Computed values

When the AsBa₂MgSb(100) surface [Cmc2₁, No. 36] (7.1 Å thick layer) is calculated with HISS+SOC (remark: doubtful: it includes the strain energy of another functional's geometry), the surface formation energy is 0.78 J/m².

We ran rev-vdW-DF2+U on a Te dopant on a Zn site (6-fold site) in ordered inverse spinel O₄TiZn₂ (substitution level 1/8) and found that its calculated E_LUMO − E_HOMO is 0.699 eV.

When a sheet of SnGeTe3 [P-31m] (1 layer) is calculated with rVV10 (remark: doubtful), the DOS near E_F (about ±0.2 eV) is 0.517 states/eV per atom.

When the (110) surface of Mg5AgIn4 [P4/mmm] (9.2 Å film) is calculated with r²SCAN+SOC, the DOS near E_F (about ±0.2 eV) is 0.400 states/eV per atom.

When La5NS4 [C2/m] is calculated with optB88-vdW, the DOS near E_F (about ±0.4 eV) is 0.383 states/eV per atom.

We ran r²SCAN on As₈Be₂Cd₂PbSn₃ [C2, No. 5] and found that its formation energy referenced to the I4̄ phases of BeCdSn₂As₄ and BeCdPb₂As₄ is -1.901 meV/atom.

We ran r²SCAN on double perovskite Ba₂CdO₆Te and found that its volume is 14.7 A^3/atom.

When Mo substituting for Fe in FeIr3 [Pm-3m] (11.1% Mo) is calculated with r²SCAN, the DOS near E_F (about ±0.4 eV) is 0.820 states/eV per atom, the spin polarisation in the vicinity of the Fermi level is 20.60 %, the total spin moment per cell is 30.53 Bohr magnetons and the highest spin moment of any atom is 3.291 Bohr magnetons.

We ran GAM on the (11-20) surface of CdCN2 [R-3m] (8.8 Å film) (remark: doubtful: it includes the strain energy of another functional's geometry) and found that its surface formation energy is 0.45 J/m².

We ran HSE on Be substituting for Cu (4-fold site) in Cu4O3 [I41/amd] (12.5% Be) and found that its DOS near E_F (about ±0.4 eV) is 0.000 states/eV per atom, its total spin moment per cell is 3 Bohr magnetons and its highest spin moment of any atom is 0.727 Bohr magnetons.

Experimentally, CSi (R3m) has a band gap of 3.0 eV (15R, indirect). When 15R-CSi [R3m, No. 160] is calculated with DD-PBE0, the calculated max. energy gap near E_F is 2.930 eV and the calculated E_LUMO − E_HOMO is 2.930 eV.

When the Co₅Ta(100) surface [Cmmm, No. 65] (7.1 Å thick layer) is calculated with r²SCAN+rVV10, the magnetic moment per atom is 1.20 μB/atom.